Calculated properties

Formula	Symmetry	System	Method	Remark	Result
fluorinated monoclinic ZrO₂(1̄11) surface at a F coverage of 18.0 nm⁻²	-	reaction Zr(NMe2)2* + F* + Ga(NMe2)3(g) → Zr(NMe2)3* + GaF(NMe2)2(g) at a top Zr atom (originally bonded to 6 F; already out on the surface, 6.4 Å from its lattice site), rebuilt surface structure, A_cell = 1.33 nm²	rev-vdW-DF2//r²SCAN+rVV10	not checked against measurements; includes a rearrangement of the surface; the last uptake includes an O atom's return to its site; the surface has many rebuilt forms, and lower ones may exist; the surface is metastable, as it has a lower form	reaction energy of the ligand's uptake 0.59 eV
hydroxyl-terminated α-Al₂O₃(0001) (15.3 μ-OH/nm²)	-	band of the Al-O stretch of O bonded to two Al and Ru (mixed with the Ru-O stretch of O bonded to two Al and Ru; one mode per cell) at the reacting site after the step O-H* + RuCp2 → O-Ru(C5H5)* + CpH, supercell cross-section 1.4 nm²	r²SCAN+rVV10	the product may have lower forms	mean length of the stretching bonds 1.771 Å; Cartesian force constant between the bond's two atoms (along the bond) 13.2 eV/Å²; share of the named motion in the band 61 %
Si(100)-(2×1), with one F on each dimer atom	-	etch step (*Si)2(*SiF)SiF + H2O(g) → (*Si)2SiF(OH) + *SiHF (H2O breaking the Si-Si dimer bond), 1.18 nm² cell	RPBE//r²SCAN+rVV10	not checked against measurements	adsorption energy before reaction (negative if bound) -0.07 eV
MoF₆(ads) on clean Cu(100)	-	molecularly adsorbed at 0.99 per nm²	r²SCAN+rVV10	this method missed its lab check	adsorption energy (negative if bound) -1.96 eV
restructured a-HfO₂ with F after adsorption of 5.0 HF molecules per nm²	-	removal of one surface atom as HfF4(g), 1.20 nm^2 surface supercell	r²SCAN+rVV10	not checked against measurements; a rebuilt layer, which a real surface needn't reach; an upper bound; one patch of a glass that a learned potential made	removal energy (at the easiest site found, with any ligands taken from the surface) 3.30 eV
wurtzite GaN	No. 186	Ga self-interstitial adjacent to N-site P, net spin moment: 0 μB for charge +3, 1 μB for charge +2, metastable defect configuration for charge +2	HSE06 hybrid DFT	one charge is never the lowest (negative U); such energies were too low in their lab check	vertical emission energy if radiative (electron capture at charge +3) 0.39 eV; vertical photoionization energy (electron release from charge +2) 1.66 eV; vertical emission energy if radiative (hole capture at charge +2) 1.55 eV; vertical photoionization energy (hole release from charge +3) 2.82 eV
Pd	No. 225	Ar at an interstitial site, preferred site, Ar(g) reference state	PBEsol on rescaled r²SCAN geometries	not checked against measurements; run without spin, though r2SCAN would give the crystal moments; the small cell strains the interstitial, raising its energy	solution energy (without zero-point energy) 9.08 eV; solution energy (with zero-point energy from r2SCAN) 9.12 eV
hafnon (HfO₄Si)	-	Si-on-Hf antisite adjacent to O-site N, charge -2, spin 1/2, about C1 symmetry, nucleus: O with 1 Si at 1.60 Å and 1 Hf at 2.11 Å, 2.5 Å from the atom with the most spin	PBEsol on HSE06 geometries	-	isotropic ¹⁷O hyperfine coupling a -68.9 MHz; axial ¹⁷O hyperfine coupling b (A∥ = a + 2b) -5.54 MHz; quadrupole coupling eQVzz/h of ¹⁷O -2.22 MHz; net spin on the atom (in its Voronoi cell) 0.054 electrons
cubic AsGa	-	H at an interstitial site adjacent to As-site Se, charge +1, spin 1/2, about C3v symmetry, nucleus: Ga with 4 As at 2.44 to 2.45 Å, 5.86 Å from the atom with the most spin, mean of 3 alike	DD-PBE0 on HSE06 geometries	this charge is never the stable one	net spin on the atom (in its Voronoi cell) 0.008 electrons
amorphous In-Ga-Zn oxide (In:Ga:Zn = 2:1:3)	-	O atom (bonded to 2 In and 2 Zn; 3.16 Å from the defect) at interstitial H (charge -1; as a hydroxyl; nearest metals Zn at 2.4 Å, Ga at 2.4 Å, Zn at 2.4 Å, Zn at 2.7 Å and Ga at 3.1 Å)	r2SCAN meta-GGA	such values missed their lab check; a learned potential made the glass; it may ionize in a larger cell; metals trap two of the electrons, and in HSE06 such forms are almost never as stable as charge +1	quadrupole coupling C_Q of ¹⁷O 1.48 MHz; field-gradient asymmetry η 0.41
pseudomorphic Al₀.₂₅Ga₀.₇₅N layer on a GaN(0001) substrate	-	N atom (bonded to 1 H at 1.00 Å and 3 Ga at 1.95 to 1.96 Å; bonded to the added H; 3.8 Å into the GaN from the interface at the N face (000-1) of GaN) at interstitial H (charge +1; 2.8 Å into the GaN from the interface at the N face (000-1) of GaN) in a stack	r²SCAN ΔSCF on HSE06 geometries	atoms' shifts narrowly missed their lab check; one small model of the interface; the alloy is an ordered stand-in	core-level N 1s binding-energy shift (relative to the mean line inside the GaN without the defect) 1.23 eV
hexagonal GeO₂	-	Ge-site P, net magnetization 1 μB (q = 0), 0 μB (q = -1)	r2SCAN meta-GGA	one charge is never the lowest (negative U); such values missed their lab check	emission width at 0 K (hole capture at charge -1) 0.50 eV
(CH₃)₂NNH₂* dissociation into N(CH₃)₂* and NH₂* on Ru(0001) with 5.9 preadsorbed CH₃ per nm²	-	cell cross-section 1.02 nm^2	RPBE//rev-vdW-DF2	-	energy of the transition state less that on the clean surface, both relative to the gas 1.23 eV
Mo vacancy at the Si-terminated MoSi₂(101) surface (C11b structure)	-	bulk-truncated surface, most stable termination	r2SCAN meta-GGA	this method missed its lab check on pure metals' adatoms; its lowest form is Si vacancy plus Si on Mo's site; a lower path may exist; may depend on the cell's size; may not be converged with the cell's size; uses lower magnetic states in which it wasn't relaxed; this ideal face wouldn't be stable in equilibrium	migration barrier (along [010]) 2.65 eV; activation energy of diffusion, formation plus migration (along [010], stoichiometric crystal at 300 °C) 3.20 eV; migration barrier counted from the lowest metastable state on its path (along [010]) 2.52 eV; saddle-point energy relative to the unreconstructed defect (along [010]) 2.20 eV; migration barrier (across [010]) 4.01 eV; activation energy of diffusion, formation plus migration (across [010], stoichiometric crystal at 300 °C) 4.57 eV
diamond(111) surface with a full monolayer of H, one per top C atom	-	etch step F2(g) → 2 F (near the surface, with no covalent bond to it), with none of the surface's bonds parted, where those two aren't free atoms, but lie 2.0 Å apart as the molecule's anion (the first reaction of F2 near the C-C back bond of (*C)3CH), supercell cross-section 0.88 nm²	r²SCAN+rVV10	a state is metallic, and so sensitive to the k-mesh; the gas has taken charge in one state, which semilocal DFT tends to put too low	zero-point correction to the reaction energy (from the separated reactants to the product) -0.01 eV
α-cristobalite SiO2(101) with 4.9 single silanols per nm²	-	reaction O-H* + SiMe3(NHSiMe3) + MeNH2 → O-SiMe3* + SiMe3(NH2) + MeNH2 (first ligand exchange), 1.63 nm² cell	HSE06-D3(BJ)//r²SCAN+rVV10	-	calculated gap of the thin slab with its surface states (before the step) 7.75 eV; highest occupied level of the slab (before the step, relative to vacuum) -9.20 eV; lowest unoccupied level of the slab (before the step, relative to vacuum) -1.44 eV; calculated gap of the thin slab with its surface states (after the step, with any gaseous product gone) 6.97 eV; highest occupied level of the slab (after the step, with any gaseous product gone, relative to vacuum) -8.05 eV; lowest unoccupied level of the slab (after the step, with any gaseous product gone, relative to vacuum) -1.08 eV
fluorinated cubic bixbyite Y₂O₃(111) with F density 9.3 nm⁻²	-	etch step *YF3 + *O + HF(g) + H2O(g) → *YF3-F + *O-H + H2O(g) (HF splitting its H-F bond over YF3 and O, with H2O as the proton's relay), supercell cross-section 1.94 nm²	RPBE//r²SCAN+rVV10	not checked against measurements; an adsorbed atom ends beneath the surface; the surface has many forms, and lower ones may exist	reaction energy (from the separated reactants to the separated products, at the best site found) -0.17 eV
TaSi2	P6222	free-standing 0.78 nm thick (10-10) film, 11 atomic layers, both faces Si-terminated and cut 0.66 Å above the next Si layer, 300 K, current along [1-210]	PBEsol on rescaled r²SCAN geometries	not checked against measurements	ballistic conductance per width 2.93 G₀/nm; ballistic conductance per cross-sectional area 0.291 ×10¹⁵ S/m²; ratio to the bulk's ballistic conductance per area 0.778; ratio to the bulk's conductivity (at the same constant relaxation time) 0.475
hydroxylated β-Ga₂O₃(010) (5.8 terminal OH/nm², 5.8 bridging OH/nm²)	-	C atom (in C2H6Al; bonded to 3 H and Al; C-Al 1.99 Å) of the adsorbed product of the step O-H* + AlMe3 → O-AlMe2* + CH4, at a coverage of 0.73/nm²	PBEsol ΔSCF on r²SCAN+rVV10 geometries	not checked against measurements; the product may have lower forms	core-level C 1s binding-energy shift (relative to C bonded to 3 H and Al in gaseous AlMe3) -1.60 eV
SiICH₃* → CH₃* + SiI* on Si/Ti-terminated Ti₅Si₃(0001)	-	-	harmonic transition-state theory on optB88-vdW//rev-vdW-DF2	the same calculation in rev-vdW-DF2 missed its lab check on barriers; the program warned about an electronic state; the saddle has no imaginary mode on a rigid slab	log10 of the forward rate constant in s⁻¹ (200 °C) 1.1; log10 of the forward rate constant in s⁻¹ (300 °C) 3.4; log10 of the forward rate constant in s⁻¹ (400 °C) 4.9; log10 of the backward rate constant in s⁻¹ (300 °C, per site at unit coverages) 1.2
Rh in place of one Ni atom 0.7 Å below the Ni-terminated δ-Ni2Si(100) surface	-	axes b < a < c	BEEF-vdW on rescaled rev-vdW-DF2 geometries	the same calculation in rev-vdW-DF2 missed its lab check on pure metals	segregation energy (from the like site 3.8 Å deep, negative if this site is favored) 0.01 eV
Al₃Hf	No. 139	D0_22 structure, 0.2 at.% excess Al	r²SCAN + dilute-defect thermodynamics	this method missed its lab check on diffusion in compounds	effective activation energy at 300 °C of diffusion by the Al vacancy, formation plus migration (along c) 3.99 eV; effective activation energy at 300 °C of diffusion by the Al antisite-vacancy pair, formation plus migration (along c) 4.91 eV; effective activation energy at 300 °C of diffusion by the Hf antisite-vacancy pair, formation plus migration (along c) 7.48 eV; effective activation energy at 300 °C of diffusion by the Al interstitial, formation plus migration (along c) 1.78 eV
amorphous GeS2	-	reaction Ge-S + H2S → Ge-SH + H-S of one molecule with one Ge-S bond, lowest found in a search over such bonds	r²SCAN+rVV10	this method missed its lab check on reaction energies; a learned potential made the glass; the attacked bond doesn't fully break	reaction energy (from the free gas and the empty glass, negative if favourable) -0.93 eV
ZnO:Sc (P6₃mc) with [Sc] = 5.9×10²⁰ cm⁻³ (1.39% of Zn sites)	-	periodic charge-neutral doping, pristine r2SCAN lattice constants, SOC not included	TASK on r²SCAN geometries	not checked against measurements	dopant scattering potential for electrons (rms matrix element times cell volume, between states 0.40 Å⁻¹ apart and 0.54 eV from the band edge) 27 eV Å³
β-N₄Si₃	No. 176	H at an interstitial site adjacent to Si-site Ge, net spin moment: 1 μB for charge -2, 0 μB for charge -3, metastable defect configuration for charge -3	HISS	it has rearranged away from the named sites; one charge is never the lowest (negative U); the pair isn't bound at some charges; such values missed their lab check	relaxation energy (charge -2, from the geometry of charge -3) 1.19 eV; Huang Rhys factor (charge -2, from the geometry of charge -3) 27; effective phonon energy (charge -2, along the -2/-3 configuration coordinate) 39 meV; relaxation energy (charge -3, from the geometry of charge -2) 1.03 eV; Huang Rhys factor (charge -3, from the geometry of charge -2) 20; effective phonon energy (charge -3, along the -2/-3 configuration coordinate) 46 meV
4-layer GaSe with AbbA CaaC AccA CbbC stacking	-	stacking notation starts at the bottom, capitals mark anions	rev-vdW-DF2 with spin-orbit coupling	not checked against measurements	mean electrostatic potential at layer 2's atoms minus layer 1's (from the bottom) 38.0 mV; mean electrostatic potential at layer 3's atoms minus layer 2's (from the bottom) 0.0 mV; mean electrostatic potential at layer 4's atoms minus layer 3's (from the bottom) -38.0 mV
MgO	Fm-3m	Ga on Mg's site next to Ga on Mg's site, charge 0	r2SCAN meta-GGA	such values missed their lab check, which had only other elements	initial-state Mg 2p binding-energy shift from the perfect crystal (mean over 3 atoms 3.9 Å from the defect's centre) 0.02 eV; initial-state Mg 2p binding-energy shift from the perfect crystal (one atom 4.4 Å from the defect's centre) 0.02 eV; initial-state Mg 2p binding-energy shift from the perfect crystal (mean over 2 atoms 4.5 Å from the defect's centre) -0.33 eV
the reaction CHCHCHCCH* → CHCCH* + C2H2* on Co/Si-terminated CoSi2(110)	-	-	optB88-vdW//rev-vdW-DF2	not checked against measurements	reaction energy (each species adsorbed separately) 0.77 eV
amorphous In-Zn-O with In:Zn = 1:5	-	O atom (neighbours Zn at 1.98 Å (which has 4 O), Zn at 1.99 Å (4 O), Zn at 2.00 Å (4 O), Zn at 2.06 Å (4 O)), undefected host, quenched structure no. 1, broadening width 1 eV, energies corrected to reproduce the experimental peak in ZnO	LAK with a full core hole on r²SCAN geometries	such values missed their lab check; a learned potential made the glass	onset of the O K-edge absorption (where the cross-section reaches 0.25 Mb) 531.96 eV; centroid of the O K-edge absorption (over 528 to 548 eV) 538.32 eV; peak energy of the O K-edge absorption (1st of 3 peaks) 534.6 eV; peak energy of the O K-edge absorption (2nd of 3 peaks) 539.4 eV; peak energy of the O K-edge absorption (3rd of 3 peaks) 546.3 eV
amorphous In-Ga-O with In:Ga = 1:2	-	O atom (bonded to 2 In and 1 Ga; 3.41 Å from the defect) at an O vacancy holding two H (charge +2; as one H on metal and a hydroxyl; the missing O was bonded to 2 Ga; nearest metals Ga at 1.8 Å, Ga at 2.0 Å, Ga at 2.7 Å, In at 3.3 Å and In at 3.5 Å)	HSE06 on r²SCAN geometries	such values missed their lab check; a learned potential made the glass	quadrupole coupling C_Q of ¹⁷O 5.85 MHz
w-AlN	-	Al-site Os, charge -2, spin 3/2, about C3v symmetry, nucleus: Al with 4 N at 1.82 to 1.93 Å, 2.84 Å from the atom with the most spin, mean of 3 alike	DD-PBE0 on HSE06 geometries	the isotropic part lacks core polarization	isotropic ²⁷Al hyperfine coupling a 3.74 MHz; axial ²⁷Al hyperfine coupling b (A∥ = a + 2b) 0.65 MHz
isolated Cu adatom at the A-type step (square microfacet) of Au(111)	-	-	transition-state theory on RPBE with r²SCAN+rVV10's prefactor	the same calculation in r2SCAN+rVV10 missed its lab check on barriers; only a scale, as the barrier is under 3 kT	rate per path of hopping on the terrace (250 °C) 2.2e+11 s⁻¹; rate per path of hopping on the terrace (400 °C) 3.7e+11 s⁻¹